First-principles data

At the MACE-MPA-0 (machine-learned potential) level, a neutral Si vacancy (next to 3 Mo, 5 Si and 2 W) in WMoSi4 (Cmmm) (36-atom cell, from the pure elements) shows an E_f of 2.06 eV.